Calculated properties

Formula & Case & Functional & Remark & Result \\
\hline
α-cristobalite SiO2(101) with 2.4 OSi(CH3)3 nm⁻² and 2.4 OH nm⁻² & reaction O-H* + InMe3 → O-InMe2* + CH4 (first ligand exchange), lateral cell size 1.63 nm² & transition-state theory on r²SCAN+rVV10 & this method missed its lab check on barriers & log10 of the rate constant of crossing the barrier in s⁻¹ (from the adsorbed state, 300 °C) 7.1; log10 of the rate constant of crossing the barrier in s⁻¹ (from the adsorbed state, 400 °C) 7.9 \\
Ge(100)-2×1 with the dangling bond of every dimer atom saturated by one H & etch step (*Ge)2(*GeH)GeH + H2O(g) → (*Ge)2GeH(OH) + *GeH2 (H2O breaking the Ge-Ge dimer bond), 1.28 nm² slab model & transition-state theory on rev-vdW-DF2//r²SCAN+rVV10 & r2SCAN+rVV10 missed its lab check on barriers & log10 of the rate constant of crossing the barrier in s⁻¹ (from the adsorbed state, 25 °C) -8.4; log10 of the rate constant of crossing the barrier in s⁻¹ (from the adsorbed state, 250 °C) 0.2 \\
β-Si3N4(0001), surface coverage 6.0 NH2 nm⁻² and 6.0 NH nm⁻² & reaction Co(CO)3(NO) → Co(CO)2(NO)* + CO (neutral ligand's displacement), lateral cell area of 1.50 nm² & transition-state theory on r²SCAN+rVV10 & not checked against measurements; a higher saddle may lie on the way & log10 of the rate constant of crossing the barrier in s⁻¹ (from the adsorbed state, 300 °C) 3.2; log10 of the rate constant of crossing the barrier in s⁻¹ (from the adsorbed state, 400 °C) 4.6 \\
2×1-reconstructed Si(100) surface with each dimer atom capped by a single hydrogen atom & reaction Si-H* + GaEt3 → Si-Et* + GaHEt2 (ligand's swap with surface hydrogen), lateral cell size 1.18 nm² & transition-state theory on HSE06-D3(BJ)//r²SCAN+rVV10 & not checked against measurements & log10 of the rate constant of crossing the barrier in s⁻¹ (from the adsorbed state, 100 °C) -4.1; log10 of the rate constant of crossing the barrier in s⁻¹ (from the adsorbed state, 200 °C) -0.8; log10 of the rate constant of crossing the barrier in s⁻¹ (from the adsorbed state, 300 °C) 1.4; log10 of the rate constant of crossing the barrier in s⁻¹ (from the adsorbed state, 400 °C) 2.9 \\
otherwise clean 2×1 surface of fully strained Si0.5Ge0.5(001) on Si, in-plane strain −2.0% & reaction SbH* → Sb* + H* (decomposition of an adsorbed fragment; the group's H moves to a surface Ge atom that is bonded to its site) bridging neighbouring atoms of two dimers in one row (Si and Si), lateral cell area of 2.36 nm² & transition-state theory on rev-vdW-DF2//r²SCAN+rVV10 & r2SCAN+rVV10 missed its lab check on barriers; one random arrangement of the alloy; the reference surface relaxed to a lower form & log10 of the rate constant of crossing the barrier in s⁻¹ (400 °C) 8.7; log10 of the rate constant of crossing the barrier in s⁻¹ (600 °C) 9.6; log10 of the rate constant of crossing the barrier in s⁻¹ (800 °C) 10.2; log10 of the rate constant of crossing the barrier in s⁻¹ (1000 °C) 10.6 \\
hydroxylated monoclinic HfO2(-111) surface with terminal and bridging OH densities of 2.3 and 2.3 nm⁻², respectively & reaction O-Ta(NMe2)4* + H2O → O-Ta(NMe2)3(OH)* + HNMe2 (co-reactant's ligand exchange; following O-H* + Ta(NMe2)5 → O-Ta(NMe2)4* + HNMe2; the grafted Ta is bonded to one O and one OH of the surface), lateral cell area of 1.31 nm² & transition-state theory on rev-vdW-DF2//r²SCAN+rVV10 & r2SCAN+rVV10 missed its lab check on barriers; a barrierless path may exist; the barrier may be largely the molecule's release from another site & log10 of the rate constant of crossing the barrier in s⁻¹ (from the adsorbed state, 400 °C) 4.3 \\
c(4×4)α reconstruction of clean GaAs(001) & reaction PH2C(CH3)3(g) → PHC(CH3)3* + H* (dissociative adsorption; PHC(CH3)3 goes to the Ga atom and H to the As atom) at the two atoms of one dimer (bare Ga and bare As), middle dimer of the dimer group, 1.28 nm² slab cell & transition-state theory on RPBE//r²SCAN+rVV10 & r2SCAN+rVV10 missed its lab check on barriers & log10 of the rate constant of crossing the barrier in s⁻¹ (from the adsorbed state, 400 °C) 3.9; log10 of the rate constant of crossing the barrier in s⁻¹ (from the adsorbed state, 550 °C) 5.6; log10 of the rate constant of crossing the barrier in s⁻¹ (from the adsorbed state, 700 °C) 6.8 \\